Simulation summary

With ωB97X-D3(BJ), we obtain for the metathesis reaction Al(CH$_{3}$)$_{2}$Cl + SiH$_{2}$I$_{2}$ → Al(CH$_{3}$)$_{2}$I + SiH$_{2}$ClI in the gas phase a Al-I distance (new bond in the first product) of 2.47 Å, a Al-I Mayer bond order (new bond in the first product) of 1.13, a Hirshfeld charge on the Al in the first product of 0.53 e, a Si-Cl distance (new bond in the second product) of 2.04 Å, a Si-Cl Mayer bond order (new bond in the second product) of 1.18 and a Hirshfeld charge on the Si in the second product of 0.30 e.